Calculated properties

Crystal	Symmetry	System	Method	Remark	Result	experiment
C49 ZrSi2	-	-	DFT-LDA	doubtful: it includes the strain energy of another functional's geometry	enthalpy of formation -0.75 eV per atom	formation enthalpy -159 kJ/mol (298 K)
wolframite InTaO4	P2/c	(001) surface, 5.2 Å film	r2SCAN meta-GGA	-	EA 3.85 eV	-
HfPtS4	P2/m	sheet, 2 layers	rev-vdW-DF2	doubtful: the cells may differ in a second way, such as a distortion that only some of them made, so their differences needn't come from the stated change	ionization energy 6.35 eV	-
T2-MgAl2C2	-	Sn-on-Al substitution (SnAl), 1/12 substitution	PBE+D3(BJ)	doubtful: it includes the strain energy of another functional's geometry	ΔE_sub 4.22 eV	-
LaGa2	-	(11-20) film, about 8 Å thick, with silicon in place of the outermost gallium	DFT (PBEsol)	-	calculated band gap 0.00 eV	-
ordered W0.5Mo0.5O3	-	Ta-on-W substitution (TaW) in a sheet, 1/4 substitution	DFT (PBEsol)	doubtful	work function 9.06 eV	-
orthorhombic FeS2	-	-	r2SCAN meta-GGA	-	calculated band gap 1.27 eV	-
ZrTi3O8	Pm	neutral O vacancy (site 8 of 8), 24-atom cell, from the pure elements	DFT (PBE)	doubtful: it includes the strain energy of another functional's geometry	formation energy 5.32 eV	-